Q: What does r2SCANh give for a Co-on-Cu substitution in wurtz-stannite Cu₂MnSiSe₄ (1 in every 8 substituted)?
A: The theoretical maximum bandgap in the neighbourhood of the Fermi energy is 1.526 eV, the theoretical gap between the highest occupied and lowest unoccupied levels is 1.526 eV, the net spin magnetic moment per cell is 22 μB and the largest local spin magnetic moment μ_spin is 4.507 μB.

Q: What does HSEsol give for Hg substituting for Zn in Zn2Sn2NAs3 (C2) (1 in 8)?
A: The theoretical maximum bandgap in the neighbourhood of the Fermi energy is 0.282 eV and the theoretical gap between the highest occupied and lowest unoccupied levels is 0.282 eV.